Simulation summary

## Dy3BeCrS7 (space group P63, #173)
DFT-r2SCAN results
formation energy per atom: -1.9 eV/atom

## YAu4Zn (space group C2/m, #12)
DFT-r2SCAN results
formation energy per atom: -0.5 eV/atom

## K2Eu(CO3)2 (space group R-3m, #166)
DFT-r2SCAN results
formation energy per atom: -2.1 eV/atom

## Rb4RhSbCl12 (space group P4/mmm)
r2SCAN+rVV10 results
formation energy per atom: -1.6 eV/atom

## CsRbNa2S2 (space group P4mm, #99)
r2SCAN+rVV10 results
formation energy per atom: -1.3 eV/atom

## BaAc3Fe4O12 (space group Amm2, #38)
r2SCAN+U results
formation energy per atom: -2.7 eV/atom

## Ni2IrSi (space group Fmmm, #69)
DFT-r2SCAN results
formation energy per atom: -0.4 eV/atom

## Ba2In3PaTe6 (space group C2/m, #12)
r2SCAN+rVV10 results
formation energy per atom: -1.0 eV/atom

## Ca5Au2Sb (space group I4/mcm, #140)
DFT-r2SCAN results
formation energy per atom: -0.8 eV/atom

## C18H14ClF3O2 (space group P21, #4)
r2SCAN+rVV10 results
formation energy per atom: -0.3 eV/atom

## Mg7Ga4 (space group P-6m2)
DFT-r2SCAN results
formation energy per atom: -0.1 eV/atom

## Ni9Zn2Sn (space group P4/mmm, #123)
DFT-r2SCAN results
formation energy per atom: -0.1 eV/atom